crystal	symmetry	system	method	remark	result
an extra Zr atom in hydrogenated amorphous silicon carbonitride (SiCN:H) with 39% H	-	charge +1, Fermi level at mid-gap, mean over cells' lowest sites	r2SCAN+rVV10 on r2SCAN geometries	not checked against measurements; the glass is a bond-switching model	solution energy relative to bulk Zr 0.71 eV; dissolution energy with respect to a free Zr atom -5.25 eV
GaP	-	P_Ga, net spin moment: 1 μB for charge +1, 0 μB for charge 0	r2SCAN meta-GGA	one vibration describes it poorly; from an extrapolated curve; such values missed their lab check	Huang-Rhys parameter for charge state +1, from the relaxed geometry of charge state 0 53
adsorbate-free monoclinic HfO2(-111)	-	one impact of a neutral 25 eV Br atom, normal incidence, aimed 0.1 Å from the highest Hf atom, on a line passing 1.69 Å from O at the top and 0.10 Å from Hf 0.9 Å below the top, slab at 0 K, at the moment of greatest force on the projectile	RPBE on r2SCAN geometries	not checked against measurements; one trajectory, not a mean	potential energy relative to the slab at rest and the projectile at infinity 18.53 eV
β-Ga2O3	C2/m	(C_O–Ge_Ga) defect complex, charge 0, spin 1/2, on the Ga site with 4 O at a mean 1.84 Å and the O site with 3 Ga at a mean 1.87 Å, about C1 symmetry, nucleus: Ge with 3 O at 1.79 to 1.81 Å and 1 C at 1.83 Å, part of the defect, 1.83 Å from the atom with the most spin	HSE06 hybrid DFT	-	C_Q(⁷³Ge) 65.1 MHz; quadrupolar asymmetry parameter η_Q 0.32; net unpaired spin inside the atomic Voronoi polyhedron 0.022 electrons; l = 0 projected spin population in the atom's PAW sphere -0.008 electrons; p-projected spin magnetization within the atom's PAW sphere -0.001 electrons; d-projected spin magnetization within the atom's PAW sphere 0.014 electrons
(0001)-oriented beta-Si3N4 with surface concentrations of 6.0 NH2/nm2 and 6.0 NH/nm2	-	reaction Ta-N-H* + Ti(NMe2)4 → Ta-N-Ti(NMe2)3* + HNMe2 (next cycle's ligand exchange; following N-H* + TaCl5 → N-TaCl4* + HCl and then N-TaCl4* + NH3 → N-TaCl3(NH2)* + HCl and then N-TaCl3(NH2)* + NH3 → N-TaCl2(NH2)2* + HCl and then N-TaCl2(NH2)2* + NH3 → N-TaCl(NH2)3* + HCl and then N-TaCl(NH2)3* + NH3 → N-Ta(NH2)4* + HCl; the grafted Ta is bonded to one NH of the surface), periodic cell with a 1.50 nm² cross section	r2SCAN+rVV10	other bonds change too	calculated transition-state bandgap of the thin slab with surface states included 2.33 eV
CH3* on p-cymene-precovered Ru(10-15) (0.6 cymene/nm²)	-	1.69 nm² cell, cymene: p-cymene	rev-vdW-DF2	this method missed its lab check on clean surfaces; the search may have missed a lower arrangement of the layer	adsorption energy E_ads (negative = bound) -2.60 eV
ZrCl4 on mono-Br-terminated Si(100)-(2×1), both dimer atoms carrying one Br each	-	molecular adsorption, coverage 0.85 nm⁻²	r2SCAN+rVV10	-	surface deformation energy 0.01 eV; deformation energy of the adsorbate 0.01 eV; interaction energy of the deformed adsorbate and surface -0.39 eV; E_c^nl contribution to E_ads -0.27 eV; change in zero-point vibrational energy on adsorption 0.01 eV; ω_max of the adsorbate (harmonic) 422 cm-1
antipolar orthorhombic Pbca HfO2 with a titanium cation fraction of 6.25%	-	film constrained in plane to the (001) net of the polar phase, biaxially strained by 0%, own lowest-energy orientation, alloy modeled by one Hf30Ti2O64 SQS	DFT (PBEsol)	not checked against measurements	shortest edge length of the pseudo-cubic unit cell 4.976 angstrom; second-longest pseudocubic lattice parameter 4.999 angstrom; longest pseudocubic axis 5.219 angstrom
h-BN	P63/mmc	Be on B's site next to N on B's site, at the measured lattice, charge -1, atom: N with 3 N at 1.42 to 1.50 Å, part of the defect	r2SCAN meta-GGA	-	N Bader charge q (ground state) -0.02 e; Δq_Bader(N) relative to the pristine bulk 2.20 e
4H-SiC	-	(Ga_Si–Mg_Si) defect complex, 4H polytype, charge 0, spin 3/2, on the hexagonal site of Si and the quasi-cubic site of Si, about Cs symmetry, nucleus: Si with 4 C at 1.82 to 1.89 Å, 1.82 Å from the atom with the most spin, mean of 2 alike	r2SCAN on HSE06 geometries	-	net unpaired spin inside the atomic Voronoi polyhedron 0.004 electrons
α-cristobalite SiO2(101) with 4.9 single silanols per nm²	-	In atom (bonded to 2 C and O, and to O of the surface) of intact adsorbed InMe2(OiPr), coverage 0.61 per nm²	r2SCAN on r2SCAN+rVV10 geometries	at best metastable, as a reacted form is lower	ground-state q_Bader(In) 1.39 e; final-state partial charge on In from Bader analysis, including the charge of the core hole 1.79 e; increase in the adsorbate's Bader electron population with the core hole (an overestimate of the charge transfer) 0.11
R3m phase of InGaZnO4 with tungsten impurities occupying 4% of the gallium lattice sites (4.9×10²⁰ per cm³)	-	Ga and Zn each in their own layers, supercell of neutral dopants, lattice constants from undoped r2SCAN, 3m dopant site, SOC not included	r2SCAN meta-GGA	not checked against measurements; another form is close in energy, and other methods may prefer it	v_doped/v_undoped (band velocity at the Fermi surface, supercell folding corrected) 0.99; spectral weight of the unfolded band at the Fermi surface 99 %; W character of the band at the Fermi surface 0.4 %; wavefunction weight of the undoped band on the replaced atom at k_F 0.6 %
aqueous Sn-O scission with F⁻ as the etching species (Sn(OH)3-OSn(OH)3 cluster for SnO2)	-	plus 6 explicit H2O, etchant conc. 1 M, route beginning with attachment of the incoming group to the metal	ωB97M-V/C-PCM//B3LYP-D4	this method missed its lab check; the change with temperature is unreliable; rough, as its top isn't a saddle; the metal has fewer neighbors than in many solids, so may react far more easily than its film; the metal may hold too few waters; ωB97M-V's barriers on metals are below measured ones; forms with a further bridge, which can be much lower, were left out	log10 of the per-bond transition state theory rate in s⁻¹ at 80 °C in 1 M etchant 5.6
the gas-phase oxidative addition Ir(CH2CHCH2)(CO)2 + SiH4 → IrH(CH2CHCH2)(SiH3)(CO)2	-	-	ωB97M-V//ωB97X-D3(BJ)	this method missed its lab check on transition metals' reaction enthalpies	298 K reaction enthalpy -81.1 kJ/mol; Gibbs free energy change for the reaction at 100 °C and 1 bar -27.5 kJ/mol; Gibbs free energy change for the reaction at 200 °C and 1 bar -12.9 kJ/mol; Gibbs free energy change for the reaction at 300 °C and 1 bar 1.6 kJ/mol; Gibbs free energy change for the reaction at 400 °C and 1 bar 15.9 kJ/mol
P_C substituent at a C dangling-bond site with three Si back-bonds near the Al2O3/4H-SiC(0001) interface	-	depth 1.1 Å in the 4H-SiC, Al2O3 on C-face (000-1), interface 2	HISS	one site in one model; shallow levels aren't counted	stable charge state q for all Fermi levels in the 4H-SiC gap 0.00 e
hydroxylated (0001) slab of wurtzite ZnO (bridging OH: 5.6 nm⁻²)	-	surface O atom (bonded to 2 H and Zn; donating an H bond to O; 0.6 Å above the adsorbate-free surface's top heavy atom) beside intact adsorbed CO, surface coverage 0.92 nm⁻²	PBEsol ΔSCF on r2SCAN+rVV10 geometries	the slab has an unscreened polarization field; the slab's own field lowers the top's lines by roughly 0.2 eV against the substrate's; a bond of the surface opens	O 1s binding energy (referenced to the vacuum level of the adsorbate-free surface, calibrated to one measured line) 536.65 eV; O 1s relative binding energy (substrate line set to zero) 3.12 eV
substitutional fluorine impurity (F_O) in an amorphous oxide of Ga and Zn in the atomic ratio 1:1	-	-	HSE06 hybrid DFT	a learned potential made the glass; not checked against measurements	width (standard deviation) of the distribution over sites of V_O filling energies (from half a molecule of F2, charge going from 0 to +1, E_F = E_CBM) 0.37 eV; width (standard deviation) of the distribution over sites of V_O filling energies (from half a molecule of F2, charge going from +2 to +1, E_F = E_CBM) 0.51 eV
single Ta atom on freestanding pristine monolayer 1T-PtS2	-	-	rev-vdW-DF2 on r2SCAN+rVV10 geometries	the same calculation in r2SCAN+rVV10 missed its lab check; may not be converged; at its deepest site the atom has taken the place of one Pt, which it pushed off	adsorption energy at the most stable site, relative to the isolated atom (positive = bound) 7.90 eV
the gas-phase protolysis MoH(NH2)Cp2 + NH3 → Mo(NH2)2Cp2 + H2	-	-	transition-state theory with Eckart tunneling on ωB97M-V//ωB97X-D3(BJ)	this method missed its lab check on rates	log10 of the high-pressure-limit rate constant (cm³ molecule⁻¹ s⁻¹) at 100 °C -39.6; log10 of the high-pressure-limit rate constant (cm³ molecule⁻¹ s⁻¹) at 200 °C -34.1; log10 of the high-pressure-limit rate constant (cm³ molecule⁻¹ s⁻¹) at 300 °C -30.4; log10 of the high-pressure-limit rate constant (cm³ molecule⁻¹ s⁻¹) at 400 °C -27.8
(100)-oriented anatase TiO2/GeO2 superlattice	-	3 and 1 cation planes in turn, stress-free, space group Pmma, the ideal anatase cell's axes	DFT-LDA	the same calculation in r2SCAN+rVV10 missed its lab check	soft-mode frequency ω_s in the a direction 264 cm-1; soft-mode frequency (E ∥ b) 262 cm-1; c-axis soft-mode frequency 365 cm-1; relative contribution of the soft mode to the lattice dielectric constant along a 0.53; fraction of the b-axis ionic permittivity due to the soft mode 0.31; fraction of the c-axis ionic permittivity due to the soft mode 0.56
cleavage of the Si–O bond by the oxygen atom of NH2OH in a Si(OSiH3)F2-OSiH3 cluster representing SiO2 in water	-	3 added explicit waters, c(etchant) = 1 mol/L, along the associative path	LC-ωPBE-D3(BJ)/SMD//B3LYP-D4	this method missed its lab check	ΔG‡(25 °C, largest rise from reactants or any earlier minimum) 45.1 kJ/mol
(10-14) surface of CoCl2	-	reaction Co(OH)* + Cl* + H2O(g) → Co(OH)2* + HCl(g) at a top Co atom (originally bonded to 5 Cl), lateral cell area of 1.49 nm²	rev-vdW-DF2//r2SCAN+rVV10	not checked against measurements; a structure isn't fully relaxed	ΔE_uptake of the ligand 0.50 eV
MoSi2	I4/mmm	Hf_Si, chemical potentials bounded by the elemental phases or spontaneous vacancy formation, competing compounds not considered	RPBE on r2SCAN geometries	not checked against measurements; may not be converged with the cell's size	defect formation energy of dissolved Hf, Mo-rich chemical potentials, bulk Hf reference 1.01 eV; defect formation energy of dissolved Hf, Si-rich chemical potentials, bulk Hf reference 1.70 eV
titanium diffusion along the Σ5 (210)[001] symmetric tilt grain boundary in fcc iridium	-	-	RPBE	the same calculation in r2SCAN missed its lab check	E_m of the substitutional Ti–Ir vacancy pair along [001] 1.58 eV; E_m of the substitutional Ti–Ir vacancy pair along [1-20] 1.74 eV; E_m of the Ti interstitial/interstitialcy along [001] 1.44 eV; E_m of the Ti interstitial/interstitialcy along [1-20] 1.74 eV
H_i in a-In-Ga-O (In:Ga = 1:1)	-	realization no. 8 of the 180-atom cell	DD-PBE0 + transition-state theory with r2SCAN prefactors	a learned potential made the glass; the activation energy is too high, to judge by measurements	log10 D_0 (cm²/s), q = +1, 100–400 °C -1.0
amorphous In-Ga oxide (In:Ga = 1:2)	-	O atom (bonded to 1 In and 2 Ga at 1.85 to 2.30 Å), defect-free, quenched sample 3	r2SCAN with semicore states	such values missed their lab check; a learned potential made the glass	¹⁷O quadrupolar coupling constant C_Q 6.19 MHz
InSe monolayer, free-standing, with one top-side Se point vacancy and one Cd atom	-	-	HSE06+rVV10 on r2SCAN+rVV10 geometries	the same calculation in r2SCAN+rVV10 missed its lab check	energy at the penetration transition state, referenced to the free atom 0.95 eV; saddle-point energy for permeation through the sheet, relative to an adatom on the pristine sheet 1.16 eV
amorphous InGaO_x (In/Ga = 3/1)	-	O atom (bonded to 2 In and 2 Ga at 1.90 to 2.33 Å), pristine structure from quench run 5	r2SCAN with semicore states	such values missed their lab check; a learned potential made the glass	¹⁷O quadrupolar coupling constant C_Q -2.45 MHz
cubic Y2O3	-	substitutional vanadium impurity at the Y site, charge +2, on the Y site with 6 O at 2.25 to 2.33 Å, atom: Y with 6 O at 2.21 to 2.54 Å, 4.0 Å from the defect	r2SCAN meta-GGA	-	Y Bader charge q (ground state) 2.20 e; Δq_Bader(Y) relative to the pristine bulk 0.00 e
HO2⁻-induced Si–O scission in Si(OSiH3)(OH)F-OSiH3 (a cluster mimicking SiO2) in aqueous medium via a pathway that preserves the reagent's O–O bond	-	3 added explicit waters, c(etchant) = 1 mol/L, along the associative path	ωB97M-V/C-PCM//B3LYP-D4	this method missed its lab check; the change with temperature is unreliable	log10 of the per-bond transition state theory rate in s⁻¹ at 80 °C in 1 M etchant 3.5
alpha-Al2O3	R-3c	(F_O–Mg_Al) defect complex, charge +1, spin 1/2, about C1 symmetry, nucleus: O with 4 Al at 1.87 to 2.03 Å, 2.49 Å from the atom with the most spin	HSE06 hybrid DFT	HSE06, which gave the structure, may spread the hole too far	¹⁷O A-tensor eigenvalue of smallest magnitude 8.50 MHz; ¹⁷O HFC principal value A_ii (second largest in magnitude) 8.58 MHz; ¹⁷O A-tensor eigenvalue of largest magnitude -68.1 MHz; core-polarisation term of the isotropic ¹⁷O HFCC 21.3 MHz
cubic rocksalt (B1) ZnS with 41.7% magnesium substitution on the cation sublattice	-	relaxed lattice parameters and positions (zero stress), one Zn28Mg20S48 SQS, no configurational averaging	HSE06 on r2SCAN+rVV10 geometries	the same calculation in r2SCAN+rVV10 missed its lab check	total energy difference with respect to the wurtzite phase 353.4 meV per formula unit